ferroelectric o-phase (Pca21) Hf$_{0.5}$Zr$_{0.5}$O$_{2}$ (001) layer between two grounded Pt (111) contacts, 8 cation planes thick, ordered alloy, fcc Pt strained to fit the film, abrupt single-domain model, polarization counted from cubic fluorite
functional: RPBE on r2SCAN+rVV10 geometries
remark: the same calculation in HSE06 missed its lab check; the electrode is strained by up to 5.7%; an electrode reconstructed
hole barrier height for polarization directed toward the interface: 1.33 eV